First-principles data

| Crystal | Symmetry | Case | Theory | Remark | Result |
|---|---|---|---|---|---|
| amorphous gallium zinc oxide with an atomic Ga:Zn ratio of 1:2 | - | O atom (bonded to 1 Ga and 2 Zn; to 2 Ga and 2 Zn without the defect; 3.95 Å from the defect) at interstitial H (charge +1; as a hydroxyl; nearest metals Zn at 2.4 Å, Zn at 2.5 Å, Zn at 2.6 Å, Zn at 3.2 Å and Zn at 3.2 Å) | HSE06 on r²SCAN geometries | such values missed their lab check; a learned potential made the glass | electric quadrupole coupling constant C_Q of the O-17 nucleus -2.99 MHz |
| unsupported (111) thin film of fluorite-structured CeO2 (Fm-3m) with 5 cation layers | - | biaxial strain ε = +2%, bare surfaces | one-shot HSE06 on r²SCAN+rVV10 orbitals and geometries | not checked against measurements; one-shot gaps come out too wide in this compound; the k-mesh can miss a band edge | χ (bulk CBM, two-surface average) 2.68 eV |
| amorphous gallium zinc oxide with an atomic Ga:Zn ratio of 2:1 | - | O atom (neighbours Ga at 1.89 Å (which has 4 O), Ga at 1.92 Å (4 O), Ga at 1.94 Å (4 O); 2.19 Å from the defect) at an O vacancy (charge +2; the missing O was bonded to 3 Ga; nearest metals Ga at 1.7 Å, Ga at 1.9 Å, Ga at 2.5 Å, Ga at 3.3 Å and Zn at 3.3 Å) | LAK ΔSCF on r²SCAN geometries | not checked against measurements; a learned potential made the glass; includes a lasting rearrangement of the glass; without the cell's charged background, about 0.2 eV higher per unit of positive charge | ΔE_B(O 1s) with respect to the pristine-film O average 0.72 eV |
| α-quartz SiO2 (10-10) slab, vicinal silanol coverage 7.6 nm⁻² | - | etch step (*O)2SiF2 + HF(g) + HF(g) → (*O)SiF3 + *OH + HF(g) (HF breaking the Si-O back bond, with a second HF as the proton's relay; once the site has reacted with 1 HF), simulation box with 1.31 nm² in-plane area | r²SCAN+rVV10 | this method missed its lab check on barriers; a higher saddle may lie on the way | reaction barrier measured from the adsorbed initial state 1.61 eV; transition-state energy relative to the separated reactants 0.30 eV; E(TS) − E(adsorbed products) 0.69 eV |
| Sb in place of one Ti atom 4.2 Å below the TiN(100) surface | - | - | RPBE on rescaled rev-vdW-DF2 geometries | the same calculation in rev-vdW-DF2 missed its lab check on pure metals | substitutional incorporation energy (Sb source: gaseous SbH3 minus 3/2 H2, Ti sink: crystalline Ti) 6.80 eV |
| a-Ga2O3 | - | Ga atom (bonded to 4 O; 3.68 Å from the defect) at an O vacancy holding one H (charge +1; as H on metal; the missing O was bonded to 3 Ga; nearest metals Ga at 1.8 Å, Ga at 2.1 Å, Ga at 2.4 Å, Ga at 3.2 Å and Ga at 3.5 Å) | r²SCAN | such values missed their lab check; a learned potential made the glass | ⁷¹Ga quadrupole coupling constant (C_Q) -24.3 MHz; EFG asymmetry parameter η 0.35 |
| reaction [Fe(CH3N5)2(OH)2(H2O)2]⁺(aq) ⇌ [Fe(CH2N5)(CH3N5)(OH)2(H2O)2](aq) + H⁺(aq) | - | ligand, in any protonation state: 5-aminotetrazolate | r²SCAN-D4/SMD//B3LYP-D4 with no outer waters and a literature proton hydration energy | the same calculation in ωB97M-V/SMD missed its lab check; the method's mean absolute error on like measurements is 4.0 log units | pKa value at 25 °C 4.7 |
| amorphous La2O3 | - | reaction La-O + NH3 → La-NH2 + H-O of one molecule with one La-O bond, at one 2.46 Å bond picked as typical, with the attacked La bonded to 7 O, and the leaving O to 4 La at angles of 104°, 106° and 135° to the bond | rev-vdW-DF2 on r²SCAN+rVV10 geometries | not checked against measurements; a learned potential made the glass; other bonds change too; the search is unsure in glasses with a metal; includes a lasting rearrangement of the glass | ΔE(free molecule + empty glass → pre-reaction complex) -0.30 eV |
| 4H polytype of SiC (P6₃mc) in which magnesium occupies 1.56% of the silicon sites (7.6×10²⁰ dopants per cm³) | - | neutral dopant in a periodic supercell, quasi-cubic site with 4 C neighbors, undoped r2SCAN lattice parameters, 3m site symmetry, without SOC | HSE06 on r²SCAN geometries | not checked against measurements; another form is close in energy, and other methods may prefer it; one dopant per cell can't show mixed charge states | free carriers per dopant in the host bands 0.00 |
| regular near-interface Si-N bond for nitrided SiO2 on polar-face 4H-SiC | - | 0.3 Å into the amorphous SiO2 from interface 1, the Si face, (0001), of 4H-SiC against nitrided SiO2, total charge 0, reaction: Si-N + NH3 → Si-NH2 + H-N | r²SCAN + transition-state theory with a kT/h prefactor | one path at one site in one model; more than one step, with one saddle converged; not checked against measurements | log10 of the ZPE-corrected forward rate constant in s⁻¹ at 125 °C -25.0; log10 of the ZPE-corrected forward rate constant in s⁻¹ at 400 °C -9.3; log10 of the backward rate constant in s⁻¹, including ZPE correction, at 125 °C 2.3; log10 of the backward rate constant in s⁻¹, including ZPE correction, at 400 °C 6.9 |
| polar-oriented GaN with SiO2 overlayers | - | O vacancy (charge 0; 2.5 Å into the amorphous SiO2 from the interface at the Ga face (0001) of GaN; nearest its centre are Si at 1.4 Å, Si at 1.4 Å and O at 2.1 Å) in a stack | PBEsol on HSE06 geometries | atoms' shifts narrowly missed their lab check; one small model of the interface | initial-state contribution to the defect-induced Ga 2p binding-energy shift of an atom 3.7 Å from the defect's center -0.12 eV; initial-state contribution to the defect-induced Ga 2p binding-energy shift of an atom 3.8 Å from the defect's center -0.13 eV; initial-state contribution to the defect-induced O 1s binding-energy shift of an atom 3.8 Å from the defect's center -0.02 eV; initial-state contribution to the defect-induced Ga 2p binding-energy shift of an atom 3.9 Å from the defect's center 0.25 eV; initial-state contribution to the defect-induced Si 2p binding-energy shift of an atom 4.0 Å from the defect's center 0.05 eV |
| wurtzite AlN co-doped with Mg (16.7% of cation sites) and Hf (16.7% of cation sites) | - | (0001) film, ε_xx = ε_yy = 0%, single SQS cell (Al32Mg8Hf8N48), lowest unconstrained switching pathway found, 48 f.u. switched | HSE06 on r²SCAN+rVV10 geometries | not checked against measurements | energy barrier to polarisation reversal, ΔE_b 61.0 meV per formula unit |
| B-niobia | C2/c, monoclinic | Br-on-O substitution (BrO), site 4e (2 × Nb, mean bond length 1.93 Å) | HSE06 | a further charge may be stable; this method missed its lab check | most positive stable charge 7 e; lowest stable net charge 0.00 e |
| Al2O3 on (0001) GaN | - | Ga vacancy (charge +3; 4.2 Å into the GaN from the interface at the N face (000-1) of GaN; nearest its centre are N at 0.7 Å, N at 1.6 Å and N at 1.7 Å) in a stack | PBEsol on HSE06 geometries | atoms' shifts narrowly missed their lab check; one small model of the interface; the glass has partly ordered; atoms move off their sites | defect-induced Ga 2p XPS binding energy shift in the initial-state approximation for the one atom of the highest-valued of 3 types located 3.1 Å from the center of the defect 1.25 eV; defect-induced Ga 2p BE shift without final-state effects (one atom 3.2 Å from the defect center, 3rd highest signed value of the 3 site types there) 0.19 eV; defect-induced Ga 2p BE shift without final-state effects (one atom 3.2 Å from the defect center, 2nd highest signed value of the 3 site types there) 0.27 eV; defect-induced Ga 2p XPS binding energy shift in the initial-state approximation for the one atom of the highest-valued of 3 types located 3.2 Å from the center of the defect 0.85 eV; initial-state contribution to the defect-induced N 1s binding-energy shift of an atom 3.2 Å from the defect's center 1.00 eV; average initial-state Ga 2p BE shift due to the defect for 2 atoms 3.3 Å from its center 0.98 eV |
| atomic Cl on the ferromagnetic Ni(111) surface | - | most favorable site, 2.1 Cl atoms nm⁻² | rev-vdW-DF2 | - | vibrational wavenumber of Cl in the frozen host (lowest of its three modes) 133 cm⁻¹; Cl local vibrational mode (LVM) frequency, middle of three, host frozen 137 cm⁻¹; frequency ν of the stiffest of the three localized Cl modes with the host held fixed 233 cm⁻¹ |
| gaseous Co(acac)(C2H4) | - | name: (acetylacetonato)(ethylene)cobalt | B2GP-PLYP-D3(BJ)//ωB97X-D3(BJ) | not checked against measurements; spin-contaminated | IE_v 7.03 eV; IE_ad 6.24 eV; electron affinity E(optimized neutral) − E(optimized anion) 0.69 eV; negative-ion vertical detachment energy 0.83 eV |
| hydroxylated bixbyite In2O3(111) surface with 3.4 bridging OH groups per nm² | - | surface O atom (bonded to 3 In, and to Si of the adsorbate; 0.3 Å below the adsorbate-free surface's top heavy atom) beside the adsorbed product of the step O-H* + Si2Cl6 → O-Si(SiCl3)Cl2* + HCl (SiCl3 = trichlorosilyl), areal coverage of 0.56 per square nanometer | PBEsol ΔSCF on r²SCAN+rVV10 geometries | its lab check passed, but had no case like this; the product may have lower forms | O 1s BE (vs. E_vac of the adsorbate-free surface, one-point calibration to experiment) 535.27 eV; O 1s chemical shift referenced to the substrate's own O 1s line 1.22 eV |
| a-In–Ga–Zn–O with cation ratio In:Ga:Zn = 2:1:2 | - | Zn atom (with a share of the trapped electrons; neighbours O at 1.89, 2.04 and 2.07 Å; nearest metal In at 2.56 Å; 2.62 Å from the defect) at interstitial H (charge -1; as a hydroxyl; nearest metals Zn at 2.6 Å, Zn at 2.7 Å, In at 2.7 Å, Ga at 3.0 Å and Zn at 3.2 Å) | HSE06 on r²SCAN geometries | such values missed their lab check; a learned potential made the glass; it may ionize in a larger cell; metals trap two of the electrons, and in HSE06 such forms are almost never as stable as charge +1; includes a lasting rearrangement of the glass | ⁶⁷Zn quadrupole coupling constant (C_Q) 27.8 MHz; EFG asymmetry parameter η 0.54 |
| indium gallium zinc oxide (ZnInGaO4) | R3m, rhombohedral | Gd-on-Zn substitution (GdZn), ordered approximant, net defect charge +1 e | GGA-PBEsol | its small supercell probably lowers the symmetry | on-site force constant of Gd along the softest direction 18.0 eV/Å²; Gd self-force constant in the principal direction of intermediate stiffness 18.0 eV/Å²; largest eigenvalue of the on-site force-constant matrix of Gd 21.9 eV/Å² |
| Rh(Me-amd)(CO)2 + CH4 → RhH(Me-amd)(CH3)(CO)2 (oxidative addition, gas phase) | - | Me-amd: N,N'-dimethylacetamidinate | PBE0-D3(BJ)//ωB97X-D3(BJ) | the same calculation in ωB97M-V missed its lab check on transition metals' reaction enthalpies | enthalpy of reaction at 298 K 104.7 kJ mol⁻¹ |
| surface dissociation step CH2NH2* + * → CH2NH* + H* on Si/Ti-terminated Ti5Si3(0001) | - | - | r²SCAN+rVV10//rev-vdW-DF2 | the same calculation in rev-vdW-DF2 missed its lab check; run without spin, with rev-vdW-DF2's change with spin added; the program warned about an electronic state | activation energy from the adsorbed reactant 1.33 eV |
| RuTi | Pm-3m | In on Ti's site | PBEsol on r²SCAN geometries | not checked against measurements | solution energy of In relative to bulk In and bulk Ti 1.28 eV |
| 1T-hafnium disulphide | - | I-on-S substitution (IS) | DD-RSH-CAM | this charge state isn't settled | nearest-neighbour distance d_NN of I (neighbour: Hf), charge +1 2.95 angstrom; I displacement from the ideal lattice site, charge state +1 0.35 angstrom; nearest-neighbour distance d_NN of I (neighbour: Hf), charge 0 2.94 angstrom; I displacement from the ideal lattice site, charge state 0 0.34 angstrom |
| amorphous indium gallium oxide with an atomic In:Ga ratio of 1:2 | - | O atom (bonded to 2 In and 1 Ga; 2.82 Å from the defect) at an O vacancy holding one H (charge +1; as H on metal; the missing O was bonded to 1 In and 2 Ga; nearest metals Ga at 1.7 Å, In at 2.0 Å, Ga at 2.6 Å, Ga at 3.3 Å and In at 3.4 Å) | LAK on r²SCAN geometries | such values missed their lab check; a learned potential made the glass | electric quadrupole coupling constant C_Q of the O-17 nucleus 5.05 MHz |